Al3Sc (space group Pm-3m), free-standing 0.71 nm thick (111) film, 3 atomic layers, with 3.5 N atoms/nm² adsorbed in an ordered layer on the top face, 300 K, current along [10-1] by RPBE on rescaled r2SCAN geometries (remark: not checked against measurements; for the clean film: very sensitive to the Fermi level) -> ballistic conductance relative to the clean film along the same crystal direction 1.35